Task: estimate the r2SCAN result for CsCl-type IrAl(100), Al termination, smooth bare surface (primitive surface cell) (remark: not checked against measurements).
Answer: electron band-switching probability on reflection 0.00